DFT results

formula	space group	theory	remark	formation enthalpy [eV per atom]	lab value
Cr4Co3O6F6	I-43m	PBE+U	-	-1.92	-
Zn2MgO3	Pmm2	DFT-PBEsol	doubtful: it includes the strain energy of another functional's geometry	-1.88	-
Nb4TiZrSi12	P2	RPBE	doubtful: it includes the strain energy of another functional's geometry	-0.52	-
Sn2TiSiO8	P3m1	PW91	doubtful: it includes the strain energy of another functional's geometry	-1.88	-
BiLaNaI	P4/mmm	MACE-MPA-0 (machine-learned potential)	-	-1.09	-
NbIrAl2	I-4m2	DFT (r2SCAN)	-	-0.53	-
GeSi11	P3m1	DFT (LDA)	doubtful: it includes the strain energy of another functional's geometry	0.02	-
SnMnH3	Cmcm	DFT (LDA)	doubtful: it relaxed to a cell whose proportions differ from the given one's by over 8%	0.07	-
TiZrBa2O6	Fm-3m	WC	-	-3.46	-
Ta2Sr3EuO9	P-3m1	PBE+U	-	-3.36	-
Zn2Cl3Br	P-6m2	DFT-PBEsol	-	-0.87	-
WS2	R-3m	DFT (LDA)	doubtful: it includes the strain energy of another functional's geometry	-0.73	WS2 (hexagonal, P63/mmc): formation enthalpy -259.4 kJ/mol, or -0.8962 eV/atom (298 K)
MnFeCo3Ni3	Pmmm	DFT (LDA)	-	0.00	-
NbScSr2O6	P4/mmm	BLYP	doubtful: it includes the strain energy of another functional's geometry	-3.19	-
Ti2PbSrS6	P4/mmm	AM05	doubtful: it includes the strain energy of another functional's geometry	-1.29	-
Ba3AgN	P63/mmc	MS2	doubtful: it includes the strain energy of another functional's geometry	-0.34	-
Pd6Ge2Si	P-6	DFT-PBE	doubtful: it includes the strain energy of another functional's geometry	-0.56	-
PtAgRu3	R3m	DFT (LDA)	-	0.22	-
TiZrHfO6	P3m1	SCAN	doubtful: it includes the strain energy of another functional's geometry	-3.57	-
GaAg2YH8	I-4	PET-MAD-S 1.6 (machine-learned potential)	-	0.02	-
V2LiO2F3	Cc	PBE+U	-	-2.90	-
Sn2GeSiO8	Pm	SCAN	doubtful: it includes the strain energy of another functional's geometry	-2.07	-
CoMgCaF6	P-31c	PBE+U	-	-3.49	-
HfSiGe2	R3m	LDA+SOC	doubtful: it includes the strain energy of another functional's geometry	0.34	-